Computed values

formula  symmetry  system  method  remark  result
LaMn2C  P6222  -  PBE  -  lattice constant a 5.188 Å; lattice constant c 7.796 Å
NaLaTi2O6  I-42m  4 GPa  PBEsol  -  volume 11.2 Å³ per atom
FeCoB2  I-4m2  -  PBE  -  volume 7.9 Å³ per atom
AgFeC2O6  R-3  -3% uniaxial strain along [0001]  PBE  not the ground state  largest spin moment on one atom 3.801 μB; energy relative to the unstrained cell 1.595 meV/atom; uniaxial stress, positive in tension -1.516 GPa
OsO3  Pm-3m  -  LAK  -  volume 13.4 Å³ per atom
CsFeSnO4  Imm2  -  PBE+U  -  net magnetic moment 0.00 μB per atom
ordered Zr0.25Ti0.75O2  P2/m  (100) in-plane biaxial strain of -3%  PBE  -  hole mass (harmonic mean over directions) 4.375 m_e; energy relative to the unstrained cell 19.55 meV/atom; mean in-plane stress, positive in tension -9.082 GPa
Li3As  P63/mmc  fixed Li3Sb cell  GW (G₀W₀@PBE)  -  calculated smallest direct gap 1.625 eV
Sn2BiTaO6  P4/mmm  -  r2SCAN  -  volume 15.0 Å³ per atom
MnCo4Ni3  P-4m2  (100) in-plane biaxial strain of -0.8%  MEAM (force field)  -  volume 11.1 Å³ per atom
Cs3ZnCl5  I4/mcm  -  PBE  -  mean electron effective mass 0.42 electron masses
BaTi2HfO6  R32  3 GPa  PBE  -  net magnetic moment 0.14 μB per atom
ordered InSe0.5S0.5  -  2D slab, biaxially strained in plane by -2%  PBE  -  energy relative to the unstrained cell 7.328 meV/atom; mean in-plane stress, positive in tension -1.520 N/m
ThGe2  I41/amd  (001) in-plane biaxial strain of -2.25%  r2SCAN  -  calculated band gap 0.00 eV
CdP2O6  C2/m  -  WC  doubtful  hole mass (harmonic mean over directions) 1.794 m_e
Pt3PdGeSi3  Pm  (100) in-plane biaxial strain of -0.5%  PBE  -  longest distance from Ge to its first shell of neighbours 2.931 Å; strain normal to the (100) plane 0.525 %